Calculated properties

* gamma-TeO2, Br substitutional on O (next to 1 Te), 1 in 16: DSH theoretical maximum gap around the Fermi energy 2.373 eV, theoretical energy gap between occupied and unoccupied states 2.373 eV, total magnetic moment per cell 1 μ_B, maximum site-projected spin moment 0.563 μ_B; vs measured: undoped TeO2 (α, P41212): optical gap 3.75 eV
* TiPd4 (I4/m), (110) surface, 13.1 Å film: r²SCAN workfunction 4.37 eV
* NbCr2Se6 (C2/m): LDA mean density of states in a window of roughly ±0.4 eV centred on E_F 0.507 states/eV per atom, DOS spin polarization near E_F 42.45 %, maximum site-projected spin moment 2.750 μ_B
* Ta2WSe4Te2 (P3m1), neutral Te-site vacancy (site 2 of 2), 36-atom cell, from the pure elements: rVV10 (remark: doubtful: the cell isn't fully relaxed) E_form 2.03 eV
* CsHg2TlTeSe3 (P1): r²SCAN (remark: doubtful) directional harmonic mean hole mass ⟨1/m_h*⟩⁻¹ 1.345 mₑ
* PbFCl-type NdSF (100) surface, 5.8 Å film: PBEsol magnetization M 1.00 Bohr magnetons per atom
* In2Ga3As4Sb (Cm), neutral Ga vacancy (next to 2 As and 2 Sb), 30-atom cell, from the pure elements: r²SCAN (remark: doubtful) E_form 3.00 eV
* Ir3Zn7 (P-1): r²SCAN mean density of states in a window of roughly ±0.4 eV centred on E_F 0.285 states/eV per atom
* YRuSn3 (I4mm), (100) surface, 9.3 Å film: r2SCAN+SOC (remark: doubtful: it includes the strain energy of another functional's geometry) surface energy σ 0.75 J/m2
* Ir2Co (100) surface (C2/m), 9.3 Å film: optPBE-vdW workfunction 5.35 eV
* Hf2Ge (I4/mcm), Cr substitutional on Ge, 1 in 8: r²SCAN ΔE_sub 3.08 eV
* SrPb3Ti2O8 (Amm2): r²SCAN mass per unit volume 7.930 g/cm3, mean NN distance 2.123 angstrom, a-axis lattice constant 5.519 angstrom, cell parameter along the b axis 5.519 angstrom, lattice constant c 12.83 angstrom, average distance from Ti to its 6 nearest neighbors 1.968 angstrom